At the RPBE//rev-vdW-DF2 level, the reaction Ru(C2H5)Cp(CO)2* + O* → Ru(C2H5)Cp(CO)* + CO2* on Ru(10-11) (remark: the saddle is only one stage's, and another may be higher; the barrier may be far too high, as the path may not begin at the reactant's lowest pose; DFT didn't follow the whole path) shows an activation barrier with respect to the separately adsorbed reactants of 1.66 eV.
At the optB88-vdW//rev-vdW-DF2 level, the reaction Ir(C2H4)2(Cp)* + H* → Ir(C2H4)2* + CpH* on Ir(211) (remark: the same calculation in rev-vdW-DF2 missed its lab check; an adsorbate's ring lies on the surface, and has nearly left its metal; a lower path, on which other bonds change too, may exist; the path's real top is probably higher; only an estimate, as no saddle converged) shows an activation barrier with respect to the separately adsorbed reactants of 1.72 eV.
At the r²SCAN+rVV10//rev-vdW-DF2 level, the surface reaction H2O* + Cl* → HCl* + OH* on the Al-terminated Ni2Al3(10-11) surface (remark: the same calculation in rev-vdW-DF2 missed its lab check; a lower minimum lies just before the saddle) shows an activation barrier with respect to the separately adsorbed reactants of 0.87 eV.
At the r²SCAN+rVV10//rev-vdW-DF2 level, the conversion of adsorbed Al(CH3)2 and adsorbed RuCl4 into adsorbed Al(CH3)2Cl and adsorbed RuCl3 on Al/Ru-terminated RuAl(110) (remark: the same calculation in rev-vdW-DF2 missed its lab check; the slab's lower magnetic state isn't used) shows an activation barrier with respect to the separately adsorbed reactants of 0.54 eV.
According to RPBE//rev-vdW-DF2, the reaction Sc(N(CH3)2)3* + H* → Sc(N(CH3)2)2* + HN(CH3)2* on Al/Sc-terminated Al3Sc(111) precovered with 10.3 H per nm² (cell cross-section 2.03 nm^2) (remark: the surface itself rearranges; the barrier may be too low, as DFT didn't follow the whole path; DFT didn't follow the whole path) has an activation barrier with respect to the separately adsorbed reactants of 0.96 eV.
At the optB88-vdW//rev-vdW-DF2 level, Si2H6* + F* → SiH3SiH2* + HF* on Mo/Si-terminated tetragonal MoSi2(110) (remark: the same calculation in rev-vdW-DF2 missed its lab check; an adsorbate has partly split) shows an activation barrier with respect to the separately adsorbed reactants of 1.13 eV.
At the rev-vdW-DF2 level, the reaction Si2H6* + F* → SiH3SiH2* + HF* on Si-terminated MnP-type RhSi(011) (axes b < a < c) precovered with 10.1 F per nm² (1.58 nm² cell) (remark: this method missed its lab check on clean surfaces' barriers; the surface itself rearranges; an adsorbed state may be short-lived; the layer has a lower arrangement that the search missed; the barrier may be too high, as the path starts above the reactants' lowest state; the layer rearranges into a lower form than its reference; may include a further rebuilding of the surface; a lower path, on which other bonds change too, may exist) shows an activation barrier with respect to the separately adsorbed reactants of 2.95 eV.
According to RPBE//rev-vdW-DF2, NiCl2* + H* ⟶ NiCl* + HCl* on the mixed Ni-Si termination of NiSi(010) with axes b < a < c (remark: the surface itself rearranges) has an activation barrier with respect to the separately adsorbed reactants of 1.11 eV.
According to optB88-vdW//rev-vdW-DF2, the reaction ZrCpCl3* + Al* → ZrCpCl2* + AlCl* on Al-terminated D023-ZrAl3(110) (remark: the same calculation in rev-vdW-DF2 missed its lab check) has an activation barrier with respect to the separately adsorbed reactants of 0.58 eV.
At the RPBE//rev-vdW-DF2 level, the reaction MoF6* + Si* → MoF5* + SiF* on Mo(111) (remark: the path may rise further; only an estimate, as no saddle converged) shows an activation barrier with respect to the separately adsorbed reactants of 0.80 eV.
According to r²SCAN+rVV10//rev-vdW-DF2, HF* + O* → OH* + F* on Rh(100) (remark: the same calculation in rev-vdW-DF2 missed its lab check; a lower minimum lies just before the saddle; the saddle is mainly another motion than the bond's breaking; the top lies below the separated reactants or products) has an activation barrier with respect to the separately adsorbed reactants of -0.05 eV.
At the optB88-vdW//rev-vdW-DF2 level, Ta(CH3)3Cl2* + H* → Ta(CH3)2Cl2* + CH4* on Al-terminated Al3Ta(110) with a H precoverage of 17.2 per nm² (cell cross-section 1.4 nm^2) (remark: the same calculation in rev-vdW-DF2 missed its lab check on clean surfaces' barriers; the surface itself rearranges; the layer rearranges into a higher form than its reference, and a lower one may exist; the barrier may be too high, as the path starts above the reactants' lowest state; the search may have missed a lower arrangement of the layer; may include a further rebuilding of the surface) shows an activation barrier with respect to the separately adsorbed reactants of 2.87 eV.